Within PBEsol on HSE06 geometries, a pair made of interstitial H and the O vacancy in hexagonal lanthanum(III) oxide (P-3m1) (charge -3, spin 1, on the O site with 4 La at a mean 2.39 Å, about C3v symmetry) (remark: not fully relaxed) is found to have an integrated spin density summed over all H sites of 0.04 electrons, an integrated spin density summed over all La sites of 1.18 electrons and an integrated spin density summed over all O sites of 0.77 electrons.
A pair made of interstitial H and W at the Hf position in HfZrO4 (hafnium zirconate) (Pc) (polar orthorhombic polymorph, (001) planes occupied alternately by hafnium and zirconium, defect with net charge -2, electron spin 1/2 and symmetry close to C1) was studied in DD-PBE0 on HSE06 geometries, where its integrated spin density summed over all H sites equals 0.03 electrons, its integrated spin density summed over all Hf sites equals 0.00 electrons, its integrated spin density summed over all O sites equals 0.18 electrons, its integrated spin density summed over all W sites equals 0.78 electrons and its integrated spin density summed over all Zr sites equals 0.01 electrons.
A pair made of interstitial H and N at the P position in zinc blende indium(III) phosphide (F-43m) (S = 1/2 center, net charge 0, symmetry ~C3v) was studied in PBEsol on HSE06 geometries, where its integrated spin density summed over all H sites equals 0.18 electrons, its integrated spin density summed over all In sites equals 0.40 electrons, its integrated spin density summed over all N sites equals 0.06 electrons and its integrated spin density summed over all P sites equals 0.37 electrons.